Computed values

zinc-blende GaAs in F-43m / DFT-HSE06 / computed direct gap E$_g$,dir 1.451 eV; vs experimental value: band gap 1.43 eV (zincblende)
VSeTe, sheet, +1.5% uniaxial strain in its plane, at right angles to a shortest lattice vector / DFT-PBEsol / nearest-neighbor distance averaged over all atoms 2.541 Å / thickness t measured between outermost atomic centres 3.310 Å / d$_{min}$(V–first shell) 2.464 Å / longest center-to-vertex distance in the V coordination polyhedron 2.706 Å / in-plane lateral strain -0.463 %
KNi$_2$ZnF$_7$ in Imma / PBE+U / V/N 13 Å³ per atom
Y2GeSiO7 in Cm / HSE06@PBE / computed energy band gap 6.2 eV
hafnium(IV) silicate in P-6m2, (0001) in-plane biaxial strain of -4.5% / HSE06@PBE / computed direct gap E$_g$,dir 5.992 eV
4H-germanium carbide, initial structure: P63mc, variant 2 / DFT-r2SCAN / longitudinal sound speed in the polycrystalline material 8.310 km s⁻¹ / polycrystalline transverse sound velocity 5.258 km s⁻¹ / elastic-constant Debye temperature T$_D$ 754.2 K
Ag$_3$Cu$_3$Sn$_2$ in Pm, ε_[001] = -0.8%, uniaxial / PBEsol+D3 / average DOS within approximately ±0.4 eV of the Fermi level 0.262 states/eV per atom
HfTi$_3$C$_4$ in C2/m / DFT-PBE / formation energy -0.9 eV atom⁻¹